Within RPBE on r2SCAN geometries, one impact of a neutral 50 eV Ar atom on fluorinated monoclinic HfO2(-111) with 18.3 F per nm², after 4.6 exchanges per nm² of O for 2 F (incident along the normal, aimed at a point 0.1 Å from the highest Hf atom, on a line that passes 1.35 Å from F 1.2 Å above the top and 1.67 Å from F 1.0 Å above the top, slab at 0 K) (remark: not checked against measurements; a longer run might end differently; one trajectory, not a mean) is found to have an E(relaxed slab) + E(departed species at rest) − E(initial slab) − E(free projectile) of 4.31 eV.

Within RPBE on r2SCAN geometries, one impact of a neutral 25 eV Ar atom on bare amorphous Al2O3 (incident along the normal, aimed at a point 0.1 Å from the highest Al atom, on a line that passes 0.10 Å from Al 0.5 Å below the top and 1.69 Å from O at the top, slab at 0 K) (remark: not checked against measurements; one trajectory, not a mean; a learned potential made the glass) is found to have an E(relaxed slab) + E(departed species at rest) − E(initial slab) − E(free projectile) of 0.53 eV.

Within r2SCAN+rVV10 on r2SCAN geometries, one impact of a neutral 5 eV Cl atom on bare Cu(111) surface (incident along the normal, on a line that passes 0.71 Å from Cu at the top and 1.90 Å from Cu at the top, slab at 0 K) (remark: not checked against measurements; one trajectory, not a mean) is found to have an energy of the relaxed slab containing the Cl, plus the ejecta at rest, minus that of the untouched slab and the free projectile of -3.51 eV.

One impact of a neutral 50 eV Ar atom on bare Mo(110) surface (incident along the normal, on a line that passes 0.87 Å from Mo at the top and 0.84 Å from Mo 2.1 Å below the top, slab at 0 K) was studied in r2SCAN+rVV10 on r2SCAN geometries (remark: not checked against measurements; one trajectory, not a mean), where its E(relaxed slab) + E(departed species at rest) − E(initial slab) − E(free projectile) equals 3.07 eV.

Within RPBE on r2SCAN geometries, one impact of a neutral 50 eV Ar atom on β-Si3N4(0001) with 6.0 F and 6.0 NH per nm² (incident along the normal, on a line that passes 0.15 Å from H 0.7 Å above the top and 0.52 Å from N 0.2 Å below the top, slab at 0 K) (remark: not checked against measurements; one trajectory, not a mean) is found to have an E(relaxed slab) + E(departed species at rest) − E(initial slab) − E(free projectile) of 4.67 eV.

One impact of a neutral 25 eV Ar atom on initially bare TiN(100), after adding 8.4 O per nm² (incident along the normal, on a line that passes 1.91 Å from O 0.2 Å above the top and 0.89 Å from N 2.0 Å below the top, slab at 0 K) was studied in r2SCAN+rVV10 on r2SCAN geometries (remark: not checked against measurements; one trajectory, not a mean), where its E(relaxed slab) + E(departed species at rest) − E(initial slab) − E(free projectile) equals 3.23 eV.

Within r2SCAN+rVV10 on r2SCAN geometries, one impact of a neutral 35 eV Ar atom on bare Si(100)-p(2×2) surface with asymmetric dimers (incident along the normal, on a line that passes 1.79 Å from Si at the top and 0.84 Å from Si 1.4 Å below the top, slab at 0 K) (remark: not checked against measurements; not converged with the k-mesh; one trajectory, not a mean) is found to have an E(relaxed slab) + E(departed species at rest) − E(initial slab) − E(free projectile) of 6.74 eV.

One impact of a neutral 25 eV Ar atom on (2×1)-reconstructed germanium (100) surface with one chlorine atom bonded to each dimer atom (incident along the normal, on a line that passes 0.71 Å from Ge 2.6 Å below the top and 1.29 Å from Ge 4.0 Å below the top, slab at 0 K) was studied in RPBE on r2SCAN geometries (remark: not checked against measurements; one trajectory, not a mean), where its E(relaxed slab) + E(departed species at rest) − E(initial slab) − E(free projectile) equals 1.80 eV.

Within r2SCAN meta-GGA, one impact of a neutral 25 eV Kr atom on a-SiO2 with 1.4 free OH/nm² (incident along the normal, aimed at a point 0.1 Å from the highest Si atom, on a line that passes 1.28 Å from O at the top and 1.96 Å from H 0.1 Å above the top, slab at 0 K) (remark: not checked against measurements; one trajectory, not a mean; a learned potential made the glass) is found to have an E(relaxed slab) + E(departed species at rest) − E(initial slab) − E(free projectile) of 3.68 eV.